First-principles data

Formula & Case & Method & Remark & Bonded I–Hf distance [Å] & H···A hydrogen-bond length (accepted from O) [Å] & Vertical offset Δz from the highest non-H atom of the pre-adsorption surface [Å] \\
\hline
α-Al$_2$O$_3$ (0001) (hydroxylated, bridging OH: 15.3 nm⁻²) & I atom (in HfI3; bonded to Hf; accepting an H bond from O; one of 3 alike) of the adsorbed product of the step O-H* + HfI4 → O-HfI3* + HI, coverage 0.73 per nm² & r²SCAN+rVV10 & the product may have lower forms & 2.80 & 2.69 & 3.1 \\